Computed values

Formula & Space group & System & Theory & Remark & Result \\
\hline
reaction Rh(acac)(CO)2* → Rh(CO)2* + acac* on Rh(111) precovered with 5.7 NH per nm² & - & 1.57 nm² cell, acac: acetylacetonate & harmonic transition-state theory on optB88-vdW//rev-vdW-DF2 & the same calculation in rev-vdW-DF2 missed its lab check on clean surfaces' barriers; DFT didn't follow the whole path; may be too fast, as any rise to the separated fragments isn't counted & log10 of the forward rate constant in s⁻¹ (200 °C) -5.6; log10 of the forward rate constant in s⁻¹ (300 °C) -2.3; log10 of the forward rate constant in s⁻¹ (400 °C) 0.0; log10 of the reaction probability per collision from the gas (300 °C, if the layer doesn't block it) -0.1 \\
Au on Mo's site in free-standing monolayer 2H-MoS2 & - & - & HSE06 & the spin is unsure; such sites, shapes and spins missed their lab check & net spin moment (charge 0) 3 μB \\
Mg-doped m-ZrO₂ (P21/c), 3.12 cat% Mg, with 1.56% compensating O vacancies & - & on a (111) polar-phase template at +3% epitaxial strain, in its own energetically favored orientation, one Zr₃₁MgO₆₃ quasirandom configuration & PBEsol & not checked against measurements & shortest edge of the pseudocubic cell 4.987 Å; middle edge of the pseudocubic cell 5.153 Å; longest edge of the pseudocubic cell 5.343 Å \\
amorphous phase of In-Ga-Zn-O with 1:3:6 cation stoichiometry & - & O atom (bonded to 1 Ga and 3 Zn; 3.02 Å from the defect) at an O vacancy holding one H (charge -1; as H on metal; the missing O was bonded to 1 In and 2 Zn; nearest metals Zn at 1.8 Å, In at 2.1 Å, Zn at 2.8 Å, Zn at 2.8 Å and Zn at 3.0 Å) & r2SCAN & such values missed their lab check; a learned potential made the glass; it may ionize in a larger cell; metals trap two of the electrons, and in HSE06 such forms are almost never as stable as charge +1 & quadrupole coupling C_Q of ¹⁷O 0.81 MHz; field-gradient asymmetry η 0.27 \\
dipolar dissociation (DD) channel e⁻ + SiCl₂(NH₃) → Cl⁻ + [SiCl(NH₃)]⁺ + e⁻ (gas phase) & - & - & ωB97M-V//ωB97X-D3(BJ) & not checked against measurements & thermochemical threshold energy at 0 K 6.98 eV \\
PH₃ adsorbed on the clean Pd(111) surface & - & molecular adsorption, coverage 0.95 nm⁻² & vdW-DF2 & the same calculation in r2SCAN+rVV10 missed its lab check & adsorption energy (negative if bound) -0.93 eV \\
amorphous phase of In-Ga-Zn-O with 2:1:1 cation stoichiometry & - & Zn atom (bonded to 4 O; 2.87 Å from the defect) at an O vacancy (charge +2; the missing O was bonded to 3 In and 1 Zn; nearest metals In at 2.2 Å, In at 2.2 Å, In at 2.4 Å, Zn at 2.9 Å and In at 3.6 Å) & r2SCAN & not checked against measurements; a learned potential made the glass; includes a lasting rearrangement of the glass; without the cell's charged background, about 0.2 eV higher per unit of positive charge; with the core hole its sign may differ & initial-state Zn 1s binding-energy shift (relative to its element's mean in the defect-free film) 0.36 eV; initial-state Zn 1s binding-energy shift (relative to the same atom without the defect) 0.47 eV \\
potarite (PdHg) & P4/mmm, No. 123 & cell and coordinates from the r²SCAN meta-GGA & LAK & - & mean Fermi velocity 11.5 ×10⁵ m/s \\
isolated slab with 6 metal-atom layers built from bulk P42/nmc ZrO₂ in the (110) orientation & - & Miller indices refer to a 3.6 × 3.6 × 5.2 Å cell, 1 O per 26 Å² cell on each surface replaced by 2 F each & HSE06 on r2SCAN+rVV10 geometries & not checked against measurements; it may have no barrier to the lower form; only metastable & surface energy (mean of both faces, relative to the crystal and free HF and H2O at 0 K) 0.27 J/m2; energy relative to the bulk monoclinic (P21/c) phase and free HF and H2O at 0 K 169.3 meV per cation; energy change from the bare film (per O replaced by 2 F, taking up HF and giving off H2O, negative if favorable) -2.503 eV; magnitude of the difference between its faces' vacuum levels 0.06 eV; change in ionisation energy from the bare film (from the bulk band edge, mean of both faces) 0.45 eV \\
a-InZnO (In:Zn = 1:1) & - & Zn atom (bonded to 4 O; 3.19 Å from the defect) at interstitial H (charge +1; as a hydroxyl; nearest metals Zn at 2.3 Å, Zn at 2.5 Å, In at 2.6 Å, Zn at 2.9 Å and In at 2.9 Å) & r2SCAN & such values missed their lab check; a learned potential made the glass & quadrupole coupling C_Q of ⁶⁷Zn 13.4 MHz; field-gradient asymmetry η 0.77 \\
Sc + Pd system (two neutral atoms in free space) & - & palladium projectile, scandium target at rest, energies in the laboratory system, classical scattering by the repulsive branch of the lowest state identified & scalar-relativistic r2SCAN & not checked against measurements & nuclear stopping cross section (at 337 eV) 533 eV Å²; nuclear stopping cross section (at 1010 eV) 1020 eV Å²; nuclear stopping cross section (at 3367 eV) 1900 eV Å²; nuclear stopping cross section (at 10102 eV) 2900 eV Å² \\
CaPt₂Ge₂ & P4/nmm, No. 129 & - & RPBE & not checked against measurements; the lattice has imaginary phonons at 295 K in one or more functionals & ballistic conductance per area (across the (001) plane) 0.196 ×10¹⁵ S/m²; ballistic conductance per area (across the (100) plane) 0.686 ×10¹⁵ S/m²; ballistic conductance per area (across the (110) plane) 0.669 ×10¹⁵ S/m²; ballistic conductance per area (across the (101) plane) 0.640 ×10¹⁵ S/m²; ballistic conductance per area (across the (111) plane) 0.646 ×10¹⁵ S/m²; ballistic conductance per area (mean over all planes) 0.555 ×10¹⁵ S/m² \\